Computed values

compound; system; functional; remark; result
clean Si(001)-(2×1) surface; reaction GeH4(g) → GeH3* + H* (dissociative adsorption) at the two atoms of one dimer (bare Ge and bare Ge), 2.36 nm² cell; transition-state theory on rev-vdW-DF2//r²SCAN+rVV10; r2SCAN+rVV10 missed its lab check on barriers; "log10(k/s⁻¹) from the adsorbed state at 800 °C 9.5; log10(k/s⁻¹) from the adsorbed state at 1000 °C 9.9"
hydroxylated α-cristobalite SiO2(101) with 4.9 single silanols per nm²; "reaction O-Hf(NEtMe)3* + MeNH2 → O-Hf(NHMe)(NEtMe)2* + HNEtMe (co-reactant's ligand exchange; following O-H* + Hf(NEtMe)4 → O-Hf(NEtMe)3* + HNEtMe; the grafted Hf is bonded to one O and one OH of the surface), 1.63 nm² cell"; transition-state theory on rev-vdW-DF2//r²SCAN+rVV10; "r2SCAN+rVV10 missed its lab check on barriers; a barrierless path may exist; a lower path may exist"; "log10(k/s⁻¹) from the adsorbed state at 100 °C 0.4; log10(k/s⁻¹) from the adsorbed state at 200 °C 3.1; log10(k/s⁻¹) from the adsorbed state at 300 °C 4.9; log10(k/s⁻¹) from the adsorbed state at 400 °C 6.1"
rebonded SB steps on clean Si(001)-(2×1); reaction Si2H6(g) → Si2H5* + H* (dissociative adsorption) at two neighbouring rebonded atoms at a step's foot (bare Si and bare Si), 4.73 nm² cell; transition-state theory on r²SCAN+rVV10; "this method missed its lab check on barriers; other bonds change too; the steps were kept buckled, though a level form with spins is lower in some methods"; "log10(k/s⁻¹) from the adsorbed state at 400 °C 11.0; log10(k/s⁻¹) from the adsorbed state at 600 °C 11.2; log10(k/s⁻¹) from the adsorbed state at 800 °C 11.4; log10(k/s⁻¹) from the adsorbed state at 1000 °C 11.5"
β-Si3N4 (0001) surface with NH2 and NH densities of 6.0 and 6.0 nm⁻², respectively; "reaction N-ZrCl3* + NH3 → N-ZrCl2(NH2)* + HCl (co-reactant's ligand exchange; following N-H* + ZrCl4 → N-ZrCl3* + HCl; the grafted Zr is bonded to one N and three NH2 of the surface), 1.50 nm² cell"; transition-state theory on r²SCAN+rVV10; "this method missed its lab check on barriers; the products lie above the transition state; the saddle may be that of another motion"; "log10(k/s⁻¹) from the adsorbed state at 300 °C 1.5; log10(k/s⁻¹) from the adsorbed state at 400 °C 3.2"
bare W(110); "reaction Cl* + H* → HCl (ligand's removal by adsorbed hydrogen; following HCl → Cl* + H*), 1.13 nm² cell"; transition-state theory on RPBE//r²SCAN+rVV10; "not checked against measurements; the products lie above the transition state"; "log10(k/s⁻¹) at 100 °C -14.4; log10(k/s⁻¹) at 200 °C -8.2; log10(k/s⁻¹) at 300 °C -4.1; log10(k/s⁻¹) at 400 °C -1.3"
otherwise H-covered Ge(110); "reaction SiH2Cl* → SiH* + HCl(g) (elimination from an adsorbed fragment; the group's Cl leaves with one of its own H atoms) at two bonded surface atoms (Ge-SiH2Cl and Ge-H), 1.36 nm² cell"; transition-state theory on HSE06-D3(BJ)//r²SCAN+rVV10; "not checked against measurements; the products lie above the transition state"; "log10(k/s⁻¹) at 300 °C -9.9; log10(k/s⁻¹) at 400 °C -6.5; log10(k/s⁻¹) at 500 °C -3.9"
bare (-111) surface of monoclinic HfO2; ligand transfer O* + BF3 → O-BF2* + F*, which hands F to a top Hf atom (originally bonded to 6 O), 1.31 nm² cell; transition-state theory on HSE06-D3(BJ)//r²SCAN+rVV10; "not checked against measurements; a higher saddle may lie on the way; the saddle covers only a later part of the step"; "log10(k/s⁻¹) from the adsorbed state at 150 °C 8.2; log10(k/s⁻¹) from the adsorbed state at 250 °C 9.3; log10(k/s⁻¹) from the adsorbed state at 350 °C 9.9"
bare Ru(0001); "reaction Br* + H* → HBr (ligand's removal by adsorbed hydrogen; following HBr → Br* + H*), 1.01 nm² cell"; transition-state theory on RPBE//r²SCAN+rVV10; "not checked against measurements; the products lie above the transition state"; "log10(k/s⁻¹) at 100 °C -13.4; log10(k/s⁻¹) at 200 °C -7.5; log10(k/s⁻¹) at 300 °C -3.6; log10(k/s⁻¹) at 400 °C -0.9"
clean Si(001)-2×1 at an in-plane strain of −3.0%; reaction Te (adatom) + Si (top layer) → Te (top layer) + Si (adatom) (an adatom's exchange into the top layer), 2.22 nm² cell; transition-state theory on rev-vdW-DF2//r²SCAN+rVV10; not checked against measurements; "log10(k/s⁻¹) at 400 °C 1.7; log10(k/s⁻¹) at 600 °C 4.3; log10(k/s⁻¹) at 800 °C 5.9; log10(k/s⁻¹) at 1000 °C 7.1"
otherwise clean (10-10)-oriented GaN surface; reaction H* + H* → H2(g) (recombinative desorption) at two top atoms that surface each other across a trough (Ga-H and N-H), 1.32 nm² cell; transition-state theory on r²SCAN+rVV10; this method missed its lab check on barriers; "log10(k/s⁻¹) at 700 °C 6.3; log10(k/s⁻¹) at 900 °C 7.4; log10(k/s⁻¹) at 1100 °C 8.3"
clean (10-10) face of AlN; "reaction NH3(g) → NH2* + H* (dissociative adsorption; NH2 goes to the Al atom and H to the N atom) at two top atoms that surface each other across a trough (bare Al and bare N), 1.23 nm² cell"; transition-state theory on ωB97M-V//r²SCAN+rVV10; r2SCAN+rVV10 missed its lab check on barriers; "log10(k/s⁻¹) from the adsorbed state at 1100 °C 12.5; log10(k/s⁻¹) from the adsorbed state at 1350 °C 12.6"
otherwise hydrogen-terminated 4H-SiC(000-1) surface; "reaction SiH2Cl* + H* → SiH2* + HCl(g) (elimination from an adsorbed fragment; the group's Cl leaves with the other site's H, and its Si atom bonds to that site) at two neighbouring top atoms (C-SiH2Cl and C-H), 0.98 nm² cell"; transition-state theory on rev-vdW-DF2//r²SCAN+rVV10; not checked against measurements; "log10 of the barrier-crossing rate constant (k in s⁻¹) at 1100 °C 3.4; log10 of the barrier-crossing rate constant (k in s⁻¹) at 1350 °C 4.9; log10 of the barrier-crossing rate constant (k in s⁻¹) at 1600 °C 6.0"
clean Si(001)-(2×1) surface with Ge as the topmost atomic layer; "reaction As (second layer) + Ge (top layer) → As (top layer) + Ge (second layer) (direct exchange between the top two layers; the two bonded atoms swap places directly, with no adatom or vacancy to help), 2.36 nm² cell"; transition-state theory on r²SCAN+rVV10; "not checked against measurements; its electronic state is in doubt"; "log10(k/s⁻¹) at 400 °C 2.1; log10(k/s⁻¹) at 600 °C 4.6; log10(k/s⁻¹) at 800 °C 6.3; log10(k/s⁻¹) at 1000 °C 7.4"
otherwise clean Si0.75Ge0.25(001)-2×1, strained to the lattice of Si (−1.0%); reaction H* + H* → H2(g) (recombinative desorption) at the two atoms of one dimer (Ge-H and Ge-H), 2.36 nm² cell; transition-state theory on HSE06-D3(BJ)//r²SCAN+rVV10; "r2SCAN+rVV10 missed its lab check on barriers; a higher saddle may lie on the way; one random arrangement of the alloy; other bonds change too; the surface rearranged as it relaxed"; "log10(k/s⁻¹) at 400 °C -0.8; log10(k/s⁻¹) at 600 °C 2.5; log10(k/s⁻¹) at 800 °C 4.6; log10(k/s⁻¹) at 1000 °C 6.1"
Rh(111) with a terrace Br density of 1.0 per nm²; etch step *RhBr + *Br → RhBr2(g) (the Rh is an adatom, and takes Br from the terrace), 0.99 nm² cell; transition-state theory on RPBE//r²SCAN+rVV10; "not checked against measurements; its electronic state is in doubt; r2SCAN+rVV10's magnetism here may be an artefact; the products lie above the transition state; the saddle may be that of another motion"; "log10(k/s⁻¹) for barrier crossing at 25 °C 9.3; log10(k/s⁻¹) for barrier crossing at 250 °C 10.7; log10(k/s⁻¹) for barrier crossing at 600 °C 11.4"
clean iridium (111) surface; reaction HfCl4 → HfCl3* + Cl* (dissociative adsorption), 1.02 nm² cell; transition-state theory on rev-vdW-DF2//r²SCAN+rVV10; "r2SCAN+rVV10 missed its lab check on barriers; the saddle may be that of another motion"; "log10(k/s⁻¹) from the adsorbed state at 100 °C 6.9; log10(k/s⁻¹) from the adsorbed state at 200 °C 8.2; log10(k/s⁻¹) from the adsorbed state at 300 °C 9.0; log10(k/s⁻¹) from the adsorbed state at 400 °C 9.6"